Calculated properties

When La6Mg23Ir in #225 is calculated with r2SCAN, the spectral reflectance R(λ) at 450 nm is 60 %, the spectral reflectance R(λ) at 550 nm is 70 %, the spectral reflectance R(λ) at 633 nm is 72 % and the spectral reflectance R(λ) at 650 nm is 71 %. We ran r2SCAN on Co3CuN in Pm-3m and found that its spectral reflectance R(λ) at 450 nm is 47 %, its spectral reflectance R(λ) at 550 nm is 54 %, its spectral reflectance R(λ) at 633 nm is 54 % and its spectral reflectance R(λ) at 650 nm is 53 %. We ran r2SCAN on Mg2Pd5GaSi2 in #127 and found that its spectral reflectance R(λ) at 450 nm is 47 %, its spectral reflectance R(λ) at 550 nm is 58 %, its spectral reflectance R(λ) at 633 nm is 56 % and its spectral reflectance R(λ) at 650 nm is 57 %. When Sr5Pt2Ga5 in #12 is calculated with r2SCAN, the spectral reflectance R(λ) at 450 nm is 49 %, the spectral reflectance R(λ) at 550 nm is 55 %, the spectral reflectance R(λ) at 633 nm is 60 % and the spectral reflectance R(λ) at 650 nm is 62 %. When strontium boride in #221 is calculated with r2SCAN, the spectral reflectance R(λ) at 450 nm is 33 %, the spectral reflectance R(λ) at 550 nm is 32 %, the spectral reflectance R(λ) at 633 nm is 28 % and the spectral reflectance R(λ) at 650 nm is 28 %. We ran r2SCAN on Au2InBi in #59 and found that its spectral reflectance R(λ) at 450 nm is 70 %, its spectral reflectance R(λ) at 550 nm is 75 %, its spectral reflectance R(λ) at 633 nm is 78 % and its spectral reflectance R(λ) at 650 nm is 78 %. We ran r2SCAN on AgCu2MnS4 in #121 and found that its spectral reflectance R(λ) at 450 nm is 29 %, its spectral reflectance R(λ) at 550 nm is 25 %, its spectral reflectance R(λ) at 633 nm is 12 % and its spectral reflectance R(λ) at 650 nm is 10 %. When SrMg3Cu in #221 is calculated with r2SCAN, the spectral reflectance R(λ) at 450 nm is 64 %, the spectral reflectance R(λ) at 550 nm is 62 %, the spectral reflectance R(λ) at 633 nm is 60 % and the spectral reflectance R(λ) at 650 nm is 58 %. We ran r²SCAN+rVV10 on Pd3AuBi6Sb2 in #148 and found that its spectral reflectance R(λ) at 450 nm is 67 %, its spectral reflectance R(λ) at 550 nm is 67 %, its spectral reflectance R(λ) at 633 nm is 65 % and its spectral reflectance R(λ) at 650 nm is 65 %. We ran r2SCAN on CoPdGe4 in #166 and found that its spectral reflectance R(λ) at 450 nm is 51 %, its spectral reflectance R(λ) at 550 nm is 49 %, its spectral reflectance R(λ) at 633 nm is 55 % and its spectral reflectance R(λ) at 650 nm is 57 %. When Co3RhSe8 in #12 is calculated with r²SCAN+rVV10, the spectral reflectance R(λ) at 450 nm is 50 %, the spectral reflectance R(λ) at 550 nm is 50 %, the spectral reflectance R(λ) at 633 nm is 48 % and the spectral reflectance R(λ) at 650 nm is 47 %. We ran r2SCAN on Y3MgAgAu2Ga2 in #38 and found that its spectral reflectance R(λ) at 450 nm is 56 %, its spectral reflectance R(λ) at 550 nm is 54 %, its spectral reflectance R(λ) at 633 nm is 59 % and its spectral reflectance R(λ) at 650 nm is 60 %.